reaction of HF with WO2(OH)–OWO2OH (model compound for WO3) that cleaves the W–O linkage in aqueous solution, no extra explicit waters, [etchant] = 1 mol/L, route where the incoming group first coordinates the metal | ωB97M-V/SMD//B3LYP-D4 (remark: this method missed its lab check; includes the metal's uptake of water; the metal may hold too few waters; forms with a further bridge, which can be much lower, were left out) | Gibbs energy of the reactant complex relative to the separated reactants (25 °C) 9.2 kJ/mol | Gibbs energy of the first transition state relative to the separated reactants (W-F forms and H transfer, 25 °C) 21.9 kJ/mol | Gibbs energy of the intermediate relative to the separated reactants (with the bond whole and a new group other than water on the metal, 25 °C) -33.7 kJ/mol | Gibbs energy of the second transition state relative to the separated reactants (W-O breaks, 25 °C) 9.1 kJ/mol | Gibbs energy of the product complex relative to the separated reactants (25 °C) 6.0 kJ/mol